DFT results

[LDA (VWN)] tetragonal dysprosium vanadate [I4_1/amd]: net magnetic moment μ = 0.8 μ_B/atom